Computed values

monoclinic Y₂IrSi₂ (C2/m), point defect Ag_Ir, site fraction 1/6; hybrid DFT (HSE06) (remark: doubtful: it includes the strain energy of another functional's geometry); substitution energy: 2.15 eV
tetragonal Pt₅Pd₃(110) surface (P4/mmm), slab thickness = 5.9 Å; r2SCAN+rVV10 (remark: doubtful: it includes the strain energy of another functional's geometry); surface energy: 2.36 J/m²
rhombohedral Mg₃Hf₂(112̄0) surface (R3̄m), slab thickness = 7.9 Å; DFT (PBEsol); work function: 3.50 eV
orthorhombic HfZrTi₂Al₃ (Amm2); DFT (r2SCAN); density of states within about 0.4 eV of the Fermi level: 0.582 states/eV per atom; energy of mixing from Hf2Ti2Al3 and Zr2Ti2Al3 in the P6/mmm structure: 1.042 meV/atom
rhombohedral Y₂ScAlO₆ (R3̄), point defect Ti_Sc, site fraction 1/4; hybrid DFT (HSE06); calculated widest gap near the Fermi level: 2.930 eV; calculated gap between filled and empty levels: 2.846 eV; net spin moment of the cell: 1 μB; largest spin moment on one atom: 0.672 μB
rhombohedral YNi₄Ga₂Al (R3̄m); DFT (r2SCAN); bulk modulus: 129 GPa
kaliochalcite (KH₃Cu₂S₂O₁₀), neutral point defect V_O (site 3 of 4), relative to the pure elements, supercell of 36 atoms; AM05 (remark: doubtful: it includes the strain energy of another functional's geometry); formation energy: 2.92 eV
monoclinic SrCuMnTe₃(010) surface (P2₁/m), slab thickness = 8.3 Å; HISS; calculated band gap: 0.00 eV
cubic Zr₃TiO (Pm3̄m), neutral point defect V_Ti, calculated in a cell of 35 atoms; DFT (r2SCAN); mean outward shift of the defect site's first shell of neighbours: 0.061 Å; largest shift of a host atom: 0.096 Å
orthorhombic RbCa₂Cl₅(100) surface (Immm), slab thickness = 10.5 Å; BLYP+D3(BJ); ionization energy: 5.78 eV
W3Ti5Si8 (Pmm2), neutral Si vacancy (site 2 of 4), 32-atom cell; HISS+SOC; density of states within about 0.4 eV of the Fermi level: 0.390 states/eV per atom
cubic La₂CrGa₆ (Fm3̄m), neutral point defect V_La, calculated in a cell of 36 atoms; hybrid DFT (HSE06) (remark: not the ground state; doubtful); net spin moment of the cell: 10.44 μB; largest spin moment on one atom: 3.202 μB
monoclinic Tl₅F₃Br₂ (C2/m), point defect S_Br, x_S = 25%; DFT (PBEsol) (remark: doubtful: the moment doesn't fit the electron count, so bands are partly filled on this k-mesh); net spin moment of the cell: 0.553 μB; largest spin moment on one atom: 0.176 μB
orthorhombic Ba₃SrSe₃Te (Immm); DFT (r2SCAN); volume: 37.2 Å³ per atom
monoclinic Ag₂Al(100) surface (C2/c), slab thickness = 14.2 Å; r2SCAN+D3(BJ); density of states within about 0.2 eV of the Fermi level: 0.283 states/eV per atom
tetragonal MgGa₂Te₄ (I4̄); r2SCAN+D3(BJ); calculated widest gap near the Fermi level: 1.781 eV; calculated gap between filled and empty levels: 1.781 eV
orthorhombic W₇Ag(100) surface (Cmmm), slab thickness = 7.9 Å; PET-MAD-S 1.6 (machine-learned potential); surface energy: 3.61 J/m²
Zr2Sn3Se10 (C2/m), sheet, 1 layer; HSE12s; electron affinity: 5.19 eV
ZnIn2Se2S2 (Cmm2); B1WC; calculated band gap: 1.92 eV
monoclinic ordered Mg₀.₇₅Zn₀.₂₅Pt (C2/m), point defect Ca_Mg (next to 8 Pt and 4 Zn), site fraction 1/12; DFT (r2SCAN); substitution energy: 0.65 eV
orthorhombic TiTa₂NbCo₈ (Pmm2), neutral point defect V_Co (site 3 of 4), calculated in a cell of 24 atoms; DFT (r2SCAN) (remark: doubtful); density of states within about 0.4 eV of the Fermi level: 1.155 states/eV per atom; spin polarisation near the Fermi level: -10.25 %; net spin moment of the cell: 21.51 μB; largest spin moment on one atom: 1.634 μB
rhombohedral Sc₄Pd₂AuGa (R3̄m); DFT (PBEsol) (remark: without LO-TO splitting); highest zone-center phonon: 233 cm⁻¹
monoclinic Ti₆Al₂PN (C2/m); DFT (r2SCAN); mean distance from N to its 6 nearest neighbours: 2.099 Å; mean distance from P to its 6 nearest neighbours: 2.348 Å
trigonal Mo₃ReS₄Se₄ (P3m1), point defect I_Se (site 3 of 4), site fraction 1/12; optB88-vdW; density of states within about 0.4 eV of the Fermi level: 0.463 states/eV per atom
orthorhombic NiO₂F(110) surface (C222₁), slab thickness = 11.9 Å; MS-PBEl (remark: doubtful: it includes the strain energy of another functional's geometry); surface energy: -0.26 J/m²
hexagonal V₂CrB₆ (P6/mmm); SevenNet-0 (machine-learned potential); lowest optical phonon at the zone centre (negative if imaginary): 80.55 cm⁻¹
trigonal Ca₂Au₂PSb(112̄0) surface (P3m1), slab thickness = 6.7 Å; PET-OMat-S (machine-learned potential); surface energy: 0.43 J/m²
LiNbO3-type lithium metatantalate; DFT (PBEsol); lattice constant a: 5.139 Å; lattice constant c: 13.77 Å; vs experiment: a = 5.153, c = 13.755 Å (rhombohedral)
ScTi2Ga4 (I4/mmm), (101) surface, 8.3 Å film; DFT (PBEsol); work function: 4.48 eV
AgInZrTe3 (P21/m), (010) surface, 6.1 Å film; HISS; work function: 5.14 eV
TaMoS₂Se₂, point defect N_S (next to 2 Mo and 1 Ta) in a sheet, site fraction 1/12; r2SCAN+SOC (remark: doubtful); work function: 5.94 eV
triclinic In₅Al₂NP₆ (P1), point defect Si_P (site 3 of 6), site fraction 1/12; DFT (PBEsol); substitution energy: 2.18 eV